We ran HSE06 ΔSCF on r2SCAN+rVV10 geometries on a surface Hf atom (bonded to 6 O, and to N of the adsorbate; 0.9 Å below the adsorbate-free surface's top heavy atom; one of 2 alike) beside the adsorbed product of the step SiH(NMe2)3 → SiH(NMe2)2* + NMe2* on bare m-HfO2(-111) surface (coverage 0.76 per nm²) (remark: its lab check passed, but had no case like this; its calibration, in a metal, may not carry over; the product may have lower forms; less sure for a transition metal in a compound) and found that its EB(Hf 4f7/2) (adsorbate-free surface E_vac = 0, calibrated to one experimental line) is 21.79 eV.